| Formula | Symmetry | System | Theory | Formation enthalpy [eV] |
|---|---|---|---|---|
| Zn7S6Te | #160 | V(S)^{×} (site 3 of 6), 42-atom supercell, referenced to the pure elements | SevenNet-l3i5 (machine-learned potential) | 3.97 |
| Y4InSe3 | #139 | V(In)^{×}, 32-atom supercell, referenced to the pure elements | GGA-PBEsol | 1.59 |
| Hg2Zn5Se2Te5 | #1 | V(Hg)^{×} (next to 1 Se and 3 Te), 28-atom supercell, referenced to the pure elements | r²SCAN | 1.57 |
| Hf4SnC2As | #187 | Sn(i)^{×}, 32-atom supercell, referenced to the pure elements | GGA-PBEsol | 5.74 |